Simulation summary

Q: What does PET-OMAD-S (machine-learned potential) give for RuHf11 (Immm, orthorhombic)?
A: The lowest optical phonon at the zone centre (negative if imaginary) is 17.84 cm⁻¹.

Q: What does HSE06 hybrid DFT give for Al5In2P3As4 (R3m, rhombohedral) (at 4 GPa)?
A: The calculated band gap is 1.33 eV.

Q: What does HSE06 hybrid DFT give for MnCo3Pt2Ni2 (P-4m2) (at 4 GPa)?
A: The density of states within about 0.2 eV of the Fermi level is 0.346 states/eV per atom, the spin polarisation near the Fermi level is -35.29 % and the largest spin moment on one atom is 3.945 μB.

Task: estimate the DFT (PBEsol) result for Lu2Sr2BaO6 (I4/mmm, tetragonal) (using the BaSr2Sc2O6 cell parameters).
Answer: electron effective mass 1.03 electron masses

Q: What does r2SCAN meta-GGA give for SnAl2ZnN4 (Pm, monoclinic)?
A: The volume is 11.9 Å³ per atom.

Task: estimate the BLYP result for Ru2InYO7 (Imma, orthorhombic) (remark: not the ground state; doubtful: it includes the strain energy of another functional's geometry).
Answer: formation energy -1.89 eV per atom

Q: What does DFT (PBEsol) give for Fe9Hf2Sc (R-3m, rhombohedral) (-4.5% [0001] uniaxial strain) (remark: doubtful)?
A: The magnetic moment is 1.03 μB per atom.

Task: estimate the DFT-LDA result for Ag2AuSe2 (C2/m, monoclinic) (remark: doubtful: it includes the strain energy of another functional's geometry).
Answer: formation energy 0.15 eV per atom

Task: estimate the DFT (PBEsol) result for Hf2TiCrN4 (Pmm2) (+0.8% biaxial strain in the (100) plane).
Answer: density of states within about 0.2 eV of the Fermi level 0.386 states/eV per atom, spin polarisation near the Fermi level 0.15 %, largest spin moment on one atom 2.146 μB, energy relative to the unstrained cell 1.973 meV/atom and mean in-plane stress, positive in tension 4.348 GPa

Q: What does HSE06 hybrid DFT give for GdMoO4 (I41/amd)?
A: The magnetic moment is 1.00 μB per atom.

Task: estimate the SevenNet-l3i5 (machine-learned potential) result for AuNb2 (I4/mcm, tetragonal).
Answer: lowest optical phonon at the zone centre (negative if imaginary) -77.99 cm⁻¹

Q: What does r2SCAN meta-GGA give for Pt3Mo (Pmmm, orthorhombic)?
A: The formation energy is -0.28 eV per atom.